DFT results

GaAl4P5 (I-4m2) by SCAN0 => computed smallest direct gap 3.267 eV
Ca2LaNbO6 (R3) by AM05 => computed smallest direct gap 3.804 eV
MgHgZn2Te4 (P3m1), -3% biaxial strain in the (0001) plane, other dimensions held by PBE0 => computed smallest direct gap 2.079 eV, energy relative to the unstrained cell 18.86 meV/atom, mean in-plane stress, positive in tension -3.384 GPa
tetragonal SiS2 (I-42d) by HSE06 => computed smallest direct gap 4.344 eV
Sr2SH2 (I4/mmm) by HSE06 => computed smallest direct gap 3.674 eV
CsKNa2S2 (P4mm) by MGGAC => computed smallest direct gap 3.600 eV
InAl2P2Sb (P3m1), under biaxial strain of +3.6% in the (0001) plane, other dimensions fixed by HSE06 => computed smallest direct gap 0.241 eV
Fr2AsCl5 (I4mm), +1.5% biaxial strain in the (001) plane, other dimensions held by HSE06 => computed smallest direct gap 4.382 eV
Li2Al2SSe3 (C2) by r²SCAN => computed smallest direct gap 3.603 eV
NaLi2Sb (Fm-3m) by HSE06 => computed smallest direct gap 2.463 eV
LaBiAl2O6 (Imm2), +1.5% uniaxial strain parallel to [100] by RS-DDH+SOC => computed smallest direct gap 4.961 eV
Be2Cd3STe4 (Imm2), 8 GPa by HSEsol => computed smallest direct gap 1.979 eV
Pb3ZnSTe3 (R3m), fixed Pb3CdSTe3 cell by HSE06 (remark: doubtful: a control may not isolate what it is meant to, or may not be quite as described) => computed smallest direct gap 1.055 eV
LaSbO3 (R3m) by r²SCANh => computed smallest direct gap 4.787 eV
BiSb3Nb4O16 (P1) by HSE06 (remark: doubtful: the cell isn't fully relaxed) => computed smallest direct gap 3.595 eV
rhombohedral Al4C3 by LDA => computed smallest direct gap 2.012 eV